* vacuum-separated HfO2 (001) slab containing 6 cation planes and constructed from the non-centrosymmetric orthorhombic structure (space group Pca2_1), c polar, 52 Å² 1×2 cell, 2 × (OH⁻ on the P+ surface, H⁺ on the P− surface), 2 Al replacing Hf in the outermost cation layer at P−, 1 oxygen vacancy per cell: LDA on r²SCAN+rVV10 geometries (remark: the same calculation in r2SCAN+rVV10 missed its lab check; the doped film is only metastable with the dopants in the middle) segregation energy from the film's middle (negative if favorable) -1.093 eV per Al
* vacuum-separated ZrO2 (001) slab containing 6 cation planes and constructed from the non-centrosymmetric orthorhombic structure (space group Pca2_1), c polar, 53 Å² 1×2 cell, 2 × (OH⁻ on the P+ surface, H⁺ on the P− surface), 2 Al replacing Zr in the outermost cation layer at P−, 1 oxygen vacancy per cell: r²SCAN+rVV10 (remark: this method missed its lab check; includes a lasting rearrangement of the host; the doped film is only metastable with the dopants in the middle) segregation energy from the film's middle (negative if favorable) -0.989 eV per Al